According to rev-vdW-DF2, the band of the O-H stretch of hydrogen-bonded OH bonded to Si (one mode per cell) at the reacting site before the step O-H* + O-MoCl4* → (O)2MoCl3* + HCl (earlier: MoCl5 binds at O-H and loses Cl as HCl) on amorphous SiO2 surface model (OH coverage = 4.1 nm⁻²) (lateral cell size 1.5 nm²) (remark: one small patch, and a learned potential made the glass) has a d_avg of the bonds involved in the stretching mode of 0.980 Å.